First-principles data

r2SCAN meta-GGA run on Sr₂Hf₃O₈ (No. 12), (100) surface plane finished: surface formation energy = 0.83 J/m2
DFT (PBEsol) run on Nb2Cr2C3 (C2/m), (101) surface, no spin finished: surface formation energy = 2.49 J/m2
r2SCAN meta-GGA run on Zr₂IrGa₈ (No. 123), (101) surface plane finished: surface formation energy = 1.06 J/m2
r2SCAN+rVV10 run on olivine-type Mg₂SnSe₄, (121) surface plane finished: surface formation energy = 0.52 J/m2
r2SCAN meta-GGA run on Ti₄NbIn₃ (No. 139), (112) surface plane finished: surface formation energy = 1.80 J/m2
r2SCAN+rVV10 run on (XeF₂)(IF₅) (No. 87), (112) surface plane finished: surface formation energy = 0.15 J/m2
r2SCAN+rVV10 run on AgInGeSe4 (I-4), (121) surface (remark: may be polar) finished: surface formation energy = 0.64 J/m2
r2SCAN meta-GGA run on Ga₁₆Ge₇SiS₈ (No. 82), (100) surface plane finished: surface formation energy = 0.68 J/m2
r2SCAN meta-GGA run on Ir4Al13 (C2/m), (100) surface (remark: perhaps lowered by a distortion) finished: surface formation energy = 1.30 J/m2
r2SCAN meta-GGA run on Mg2ReIr4B2As (P4/mbm), (110) surface finished: surface formation energy = 1.18 J/m2
r2SCAN meta-GGA run on BiSc3S6 (P21/m), (10-1) surface finished: surface formation energy = 0.46 J/m2
r2SCAN+rVV10 run on zinc sulfate (No. 216), (110) surface plane finished: surface formation energy = 0.34 J/m2